Simulation summary

- Ca2 H3 O6 P1 (P-62m), [0001] axis strained uniaxially by +1.2%: r²SCAN energy relative to the unstrained cell 0.489 meV/atom, uniaxial stress, positive in tension 1.244 GPa
- Al2 S1 Se1 (P-6m2), (0001) plane strained biaxially by +0.75%: MACE-MPA-0+D3(BJ) (machine-learned potential) energy relative to the unstrained cell 0.973 meV/atom, mean in-plane stress, positive in tension 0.890 GPa
- α-Ga2O3, uniaxial strain ∥ [0001]: +2.4%, transverse dimensions constant: PBE energy relative to the unstrained cell 5.459 meV/atom, uniaxial stress, positive in tension 7.423 GPa
- Ni1 Ru1 (R-3m), (0001) plane strained biaxially by -0.8%: PET-OMat-S (machine-learned potential) energy relative to the unstrained cell 2.663 meV/atom, mean in-plane stress, positive in tension -4.372 GPa
- Ag2 Co2 Mg1 Mn1 (P21/m), uniaxial strain ∥ [001]: -2.25%, transverse dimensions constant: SevenNet-l3i5 (machine-learned potential) energy relative to the unstrained cell 3.743 meV/atom, uniaxial stress, positive in tension -3.817 GPa
- Al3 As1 P2 (P3m1), [0001] axis strained uniaxially by +0.75%: MS2 energy relative to the unstrained cell 0.591 meV/atom, uniaxial stress, positive in tension 1.161 GPa
- Cu1 Pb2 Zr1 (P4/nmm), (001) plane strained biaxially by +2.4%: EAM (force field) (remark: doubtful: it relaxed to a cell whose proportions differ from the given one's by over 8%) energy relative to the unstrained cell 5.745 meV/atom, mean in-plane stress, positive in tension 1.533 GPa
- Mg1 O4 Zn3 (Cm), (100) plane strained biaxially by +1.2%: MACE-MPA-0 (machine-learned potential) energy relative to the unstrained cell 2.243 meV/atom, mean in-plane stress, positive in tension 2.379 GPa
- Ti3Co3Si2Ge (P-6), +1% biaxial strain in the (0001) plane: CHGNet 0.3.0 (machine-learned potential) energy relative to the unstrained cell 1.234 meV/atom, mean in-plane stress, positive in tension 1.369 GPa
- h-BN (P63/mmc), -3% biaxial strain in the (0001) plane, other dimensions held: rev-vdW-DF2 energy relative to the unstrained cell 58.97 meV/atom, mean in-plane stress, positive in tension -37.34 GPa
- Ag1 W3 (P2/m), +1% biaxial strain parallel to (001), zero out-of-plane strain: MACE-MPA-0 (machine-learned potential) energy relative to the unstrained cell 5.393 meV/atom, mean in-plane stress, positive in tension 5.188 GPa
- La2CrO6 (I-42m), -0.5% biaxial strain in the (001) plane: PBE energy relative to the unstrained cell 0.390 meV/atom, mean in-plane stress, positive in tension -0.622 GPa
- Mo1 Si8 W3 (C2/m), (010) plane strained biaxially by -1.5%: PET-OMat-S (machine-learned potential) energy relative to the unstrained cell 10.58 meV/atom, mean in-plane stress, positive in tension -8.595 GPa
- Al1 Ge1 H1 Pb1 (P3m1), [0001] axis strained uniaxially by -1.5%: PBEsol energy relative to the unstrained cell 0.656 meV/atom, uniaxial stress, positive in tension -0.649 GPa
- Cu1 Zr1 (Cm), [100] axis strained uniaxially by +1.6%: MACE-MPA-0 (machine-learned potential) energy relative to the unstrained cell 0.660 meV/atom, uniaxial stress, positive in tension 0.735 GPa
- HfZr3O8 (Amm2), +3% biaxial strain in the (010) plane, other dimensions held: PET-OMat-S (machine-learned potential) energy relative to the unstrained cell 20.42 meV/atom, mean in-plane stress, positive in tension 8.420 GPa